First-principles data

| Formula | Space group | System | Functional | Remark | Result |
|---|---|---|---|---|---|
| TiW2 (100) surface | Fmmm, orthorhombic | t_film = 6.3 Å | PBEsol | - | density of states within about 0.2 eV of the Fermi level 1.276 states/eV per atom |
| Ag | Fm-3m | (111) surface, 12.0 Å film | PBE+D3(BJ) | - | density of states within about 0.2 eV of the Fermi level 0.279 states/eV per atom |
| CuSn4 (110) surface | Ccce, orthorhombic | t_film = 11.3 Å | PBE | - | density of states within about 0.2 eV of the Fermi level 0.465 states/eV per atom |
| HfZr2Ti2N5 (110) surface | I4/mmm, tetragonal | t_film = 6.7 Å | PBE | - | density of states within about 0.2 eV of the Fermi level 0.397 states/eV per atom |
| MnSe | P63/mmc | - | PBE | not the ground state | density of states within about 0.2 eV of the Fermi level 0.590 states/eV per atom; mean Fermi velocity 4.323 10⁵ m/s; spin polarisation near the Fermi level 9.45 %; largest spin moment on one atom 4.233 μB |
| Fe3Co (010) surface | Immm, orthorhombic | t_film = 5.9 Å | r2SCAN | - | density of states within about 0.2 eV of the Fermi level 0.641 states/eV per atom; spin polarisation near the Fermi level -61.08 %; largest spin moment on one atom 2.900 μB |
| ReTe2 (110) surface | Pa-3, cubic | t_film = 6.9 Å | PBE | - | density of states within about 0.2 eV of the Fermi level 1.044 states/eV per atom |
| L12 Pd3Fe (111) surface | Pm-3m, cubic | t_film = 4.4 Å | LDA (VWN) | - | density of states within about 0.2 eV of the Fermi level 1.049 states/eV per atom; spin polarisation near the Fermi level -55.09 %; largest spin moment on one atom 3.255 μB |